Q: What does HSE06 ΔSCF on r2SCAN geometries give for a carbon-for-arsenic substitution complexed with a tellurium-for-arsenic substitution in zincblende aluminum arsenide (charge 0, atom: Te with 4 Al at 2.67 to 2.77 Å, part of the defect) (remark: such values missed their lab check, which had only other elements; one k-point can split like atoms by about 0.3 eV)?
A: The ΔEB(Te 3d) relative to Te_As (q = +1) is -0.38 eV.

Q: What does rev-vdW-DF2//r2SCAN+rVV10 give for the reaction HCl(g) → HCl(surface, split or whole) on SrTiO3(001) (tetragonal, TiO2-terminated), bare before adsorption of 9.9 HCl per nm² (1.21 nm² supercell) (remark: not checked against measurements; a rebuilt layer, which a real surface needn't reach)?
A: The average reaction energy from zero to this coverage is -1.13 eV and the mean energy of reaction for raising the coverage from 7.4 per nm² to this value is -0.45 eV.